DFT results

Calculations on a free-standing (010) film of 12 cation layers cut from polar orthorhombic (Pca21) HfO2 (polar axis c, bare) with r²SCAN+rVV10 (remark: this method missed its lab check) yield a change from the bulk in the spacing between cation layers 1 and 2 (counted from the surface, mean of both faces) of -3.4 %, a change from the bulk in the spacing between cation layers 2 and 3 (counted from the surface, mean of both faces) of 0.2 %, a change from the bulk in the spacing between cation layers 3 and 4 (counted from the surface, mean of both faces) of -0.3 %, a change from the bulk in the spacing between cation layers 4 and 5 (counted from the surface, mean of both faces) of 0.0 %, a change from the bulk in the spacing between cation layers 5 and 6 (counted from the surface, mean of both faces) of 0.0 % and a change from the bulk in the spacing between cation layers 6 and 7 (counted from the surface, mean of both faces) of 0.0 %.
With r²SCAN+rVV10, we obtain for a vacuum-separated Hf0.5Zr0.5O2 (100) slab containing 6 cation layers and constructed from the monoclinic structure (space group P21/c) (alternating Hf/Zr layers, 1 × (3 O → 2 N) substitution per face per 27 Å² cell) (remark: not checked against measurements) a change from the bulk in the spacing between cation layers 1 and 2 (counted from the surface, mean of both faces) of -8.4 %, a change from the bulk in the spacing between cation layers 2 and 3 (counted from the surface, mean of both faces) of 0.2 % and a change from the bulk in the spacing between cation layers 3 and 4 (counted from the surface, mean of both faces) of -0.3 %.
Calculations on the 6-cation-layer brookite TiO2(001) slab in vacuum (indexing cell 9.2 Å × 5.4 Å × 5.1 Å, H2O uptake of 7 per 50 Å² per side) with r²SCAN+rVV10 (remark: not checked against measurements) yield a change from the bulk in the spacing between cation layers 1 and 2 (counted from the surface, mean of both faces) of -0.3 %, a change from the bulk in the spacing between cation layers 2 and 3 (counted from the surface, mean of both faces) of 0.1 % and a change from the bulk in the spacing between cation layers 3 and 4 (counted from the surface, mean of both faces) of -0.2 %.
Calculations on a free-standing (100) film of 6 cation layers cut from monoclinic (P21/c) ZrO2 (with 2 × (O added as a peroxide) on each face per 28 Å² cell) with r²SCAN+rVV10 (remark: not checked against measurements) yield a change from the bulk in the spacing between cation layers 1 and 2 (counted from the surface, mean of both faces) of 2.3 %, a change from the bulk in the spacing between cation layers 2 and 3 (counted from the surface, mean of both faces) of 0.1 % and a change from the bulk in the spacing between cation layers 3 and 4 (counted from the surface, mean of both faces) of 0.4 %.
With r²SCAN+rVV10, we obtain for a free-standing (100) film of 5 cation layers cut from body-centred tetragonal (P42/mnm) GaN (indexed on a 5.5 × 5.5 × 3.2 Å cell, bare) (remark: this method missed its lab check) a change from the bulk in the spacing between cation layers 1 and 2 (counted from the surface, mean of both faces) of -4.3 % and a change from the bulk in the spacing between cation layers 2 and 3 (counted from the surface, mean of both faces) of -1.1 %.
With r²SCAN+rVV10, we obtain for a substrate-free alpha-Al2O3 film (R-3c corundum) with (10-10) orientation and 12 layers of cations (Miller indices based on a 4.8 × 4.8 × 13.0 Å unit cell, relaxed in-plane lattice constants, areas taken before relaxation, unpassivated) (remark: this method missed its lab check) a change from the bulk in the spacing between cation layers 1 and 2 (counted from the surface, mean of both faces) of 1.1 %, a change from the bulk in the spacing between cation layers 2 and 3 (counted from the surface, mean of both faces) of 7.5 %, a change from the bulk in the spacing between cation layers 3 and 4 (counted from the surface, mean of both faces) of -2.5 %, a change from the bulk in the spacing between cation layers 4 and 5 (counted from the surface, mean of both faces) of 2.8 %, a change from the bulk in the spacing between cation layers 5 and 6 (counted from the surface, mean of both faces) of -0.5 % and a change from the bulk in the spacing between cation layers 6 and 7 (counted from the surface, mean of both faces) of 1.4 %.